Calculated properties

formula & system & method & remark & result \\
\hline
bare (0001)-oriented cobalt surface & ordered monolayer of the alkyne C12H5F17 (R-C≡CH → RCC* + ½ H2, R = 1H,1H,2H,2H-perfluorodecyl), 2.72 molecules per nm², 1 per cell & BEEF-vdW on rev-vdW-DF2 geometries & not checked against measurements & monolayer formation energy per molecule from the uncoated substrate and the vapor (negative values favorable) -2.29 eV; bare-surface work function Φ$_{0}$ 5.14 eV \\
aqueous cleavage of the Si-C bond of Si(OH)-CH2 at a corner of the cage Si4(CH2)6, whose other corners bear H (a cluster model of SiC) by acid hydrolysis with H3O⁺ & 3 further explicit waters, etchant at 1 mol/L, dissociative path & PBE0-D3(BJ)/SMD//B3LYP-D4 & this method missed its lab check; the change with temperature is unreliable; probably too high, as the hydronium must stay beside the bond & log10 of the per-bond transition state theory rate in s⁻¹ at 80 °C in 1 M etchant -11.0; log10 of the per-bond transition state theory rate in s⁻¹ at 160 °C in 1 M etchant -8.4 \\